{"formula": "*HCOOH → *CHOH + *O on Ru(0001) predosed with oxygen to 5.9 atoms nm⁻²", "case": "1.02 nm² surface supercell", "xc": "harmonic transition-state theory on optB88-vdW//rev-vdW-DF2", "remark": "the same calculation in rev-vdW-DF2 missed its lab check on clean surfaces' barriers; the barrier may be too high, as the path starts above the reactants' lowest state", "base-10 logarithm of the forward reaction rate constant in s⁻¹ at 200 °C": -0.6, "base-10 logarithm of the forward reaction rate constant in s⁻¹ at 300 °C": 1.6, "base-10 logarithm of the forward reaction rate constant in s⁻¹ at 400 °C": 3.1, "300 °C reverse rate constant per site at unit coverages, log10(k/s⁻¹)": 5.6}
{"formula": "N on Si's site with added H near the interface of nitrided SiO2 on 4H-SiC(11-20)", "case": "interface 1, 2.3 Å inside the 4H-SiC", "xc": "DFT-HSE06", "remark": "one site in one model; one charge is only metastable; the passivant doesn't stay bonded at the defect; includes a wider rearrangement of the stack; this method missed its lab check", "0/-1 trap level above the valence band edge of 4H-SiC [eV]": 5.84, "0/-2 trap level above the valence band edge of 4H-SiC [eV]": 4.36}
{"formula": "gaseous InBr3(PMe3)", "case": "name: tribromo(trimethylphosphine)indium", "xc": "binary-encounter-Bethe (BEB) theory on G0W0 levels//ωB97X-D3(BJ)", "remark": "not checked against measurements", "total cross section for ionization by electron impact at 10 eV [Å²]": 0.0555, "total cross section for ionization by electron impact at 12 eV [Å²]": 2.33, "total cross section for ionization by electron impact at 15 eV [Å²]": 6.61, "total cross section for ionization by electron impact at 20 eV [Å²]": 13.7, "total cross section for ionization by electron impact at 30 eV [Å²]": 22.8, "total cross section for ionization by electron impact at 50 eV [Å²]": 29.3}
{"formula": "Si (silicon)", "sg": "Fd-3m, #227", "case": "H interstitial at the vacancy-type Frank partial, Burgers vector 1/3⟨111⟩, line along ⟨110⟩, fault plane (111), core structure: 5/7 ring, with every atom fourfold, one defect per 15.4 Å of line", "xc": "DFT-r2SCAN", "nearest-neighbor distance of H in bulk, q = +1 [angstrom]": 1.59, "net charge on the hydrogen atom from Löwdin population analysis, for the bulk defect with total charge +1 [e]": -0.11}
{"formula": "cod adsorbed on Al/Cu-terminated θ-CuAl2(101)", "case": "cod: 1,5-cyclooctadiene", "xc": "detailed balance with unit sticking on r2SCAN+rVV10//rev-vdW-DF2", "remark": "the same calculation in rev-vdW-DF2 missed its lab check on binding energies", "desorption rate constant at 200 °C, log10(k/s⁻¹)": 9.5, "desorption rate constant at 300 °C, log10(k/s⁻¹)": 10.7, "desorption rate constant at 400 °C, log10(k/s⁻¹)": 11.4}
{"formula": "low-cristobalite SiO2(101) (single-silanol coverage: 4.9 nm⁻²)", "case": "band of the O-H stretch of weakly hydrogen-bonded OH bonded to Si (2 modes per cell) at the reacting site after the step In-O-H* + HfCl4 → In-O-HfCl3* + HCl (earlier: InMe3 binds at O-H and loses Me as CH4, then H2O replaces the grafted group's Me with OH, releasing CH4 (twice)), 1.6 nm² supercell", "xc": "DFT-PBEsol", "remark": "not checked against measurements; another conformer than in r2SCAN+rVV10; the product may have lower forms", "infrared intensity per cell for polarization perpendicular to the surface [km/mol]": 180}
{"formula": "gaseous IrI", "case": "name: iridium monoiodide", "xc": "G0W0@ωB97X-D3(BJ)//ωB97X-D3(BJ)", "remark": "not checked against measurements", "EB of occupied level 13 (numbered from the HOMO, degenerate levels grouped) [eV]": 11.7, "EB of occupied level 14 (numbered from the HOMO, degenerate levels grouped) [eV]": 12.0, "EB of occupied level 15 (numbered from the HOMO, degenerate levels grouped) [eV]": 20.8}
{"formula": "bulk solid phase of HfF4", "sg": "C2/c", "case": "etch reaction HfF4(s) + 4 H2O(g) → Hf(OH)4(g) + 4 HF(g)", "xc": "rev-vdW-DF2//r2SCAN+rVV10", "remark": "only r2SCAN+rVV10 has a lab check's verdict", "ΔE_rxn per atom removed (overall reaction) [eV]": 4.17}
{"formula": "N_O defect near the interface of SiO2 with the polar faces of Al0.25Ga0.75N", "case": "2.1 Å into a-SiO2 from interface 2, N-face Al0.25Ga0.75N(000-1)/a-SiO2, site bonded to 1 Ga and 1 Si", "xc": "DFT-HSE06", "remark": "one site in one model; this method missed its lab check; includes rebonding", "defect level above the Al0.25Ga0.75N VBM for a change of charge from 0 to -1 with atoms frozen in the initial-state geometry [eV]": 4.44, "reorganization energy in the final charge state, q = 0 → -1 [eV]": 2.25, "defect level above the Al0.25Ga0.75N VBM for a change of charge from -1 to 0 with atoms frozen in the initial-state geometry [eV]": 1.05, "reorganization energy in the final charge state, q = -1 → 0 [eV]": 1.15, "ΔQ (0/-1) [amu^½ Å]": 14.0}
{"formula": "Si–Ge bond oxidation in SiH2(GeH3)-GeH3 (SiGe model cluster) by aqueous HO2⁻", "case": "1 further explicit water, etchant at 1 mol/L, multistep oxidation", "xc": "ωB97M-V/SMD//B3LYP-D4", "remark": "this method missed its lab check; with so few waters the separated reactants lie too high, so the etchant seems too reactive", "electronic energy change on forming the reactant complex from the isolated reactants [kJ/mol]": -17.1, "ΔE_elec of TS1 (Si-O formation) vs. separated reactants [kJ/mol]": -22.9, "electronic energy of the intermediate (IM, adduct) relative to the separated-reactant asymptote [kJ/mol]": -45.1, "Eel(TS2) − Eel(separated reactants) for Ge-O bond formation and Si-Ge and O-O bond cleavage [kJ/mol]": -8.1, "ΔEel(separated reactants → product complex) [kJ/mol]": -472.1}
{"formula": "Co diffusion along the coincidence interface of Cu(111) with N-terminated WC-type TaN(0001)", "case": "matched at 4:3 surface cells, rotated by 30°, TaN strained by -0.6% and -0.6%", "xc": "DFT-r2SCAN", "remark": "this method missed its lab check; an idealized interface", "relative energy of substitutional Co, referenced to the most stable Co state there [eV]": 0.00, "energy of the Co_Cu–V_Cu pair relative to the most stable Co state there [eV]": 0.39}
{"formula": "H3O⁺-assisted hydrolytic cleavage of the Ge–O linkage of Ge(OH)3-OSiH3 (a molecular model of SiGe oxide) in water", "case": "no additional explicit H2O molecules, 1 mol/L etchant, associative route", "xc": "ωB97M-V/SMD//B3LYP-D4", "remark": "this method missed its lab check; with so few waters the separated reactants lie too high, so the etchant seems too reactive", "ΔG(separated reactants → reactant complex) at 25 °C [kJ/mol]": -1.0, "first transition-state free energy with respect to infinitely separated reactants (germanium–oxygen bond formation and hydrogen transfer, 25 °C) [kJ/mol]": 51.0, "Gibbs free energy of the intermediate (adduct) relative to the separated reactants at 25 °C [kJ/mol]": 11.7, "ΔG(separated reactants → product complex) at 25 °C [kJ/mol]": 19.2}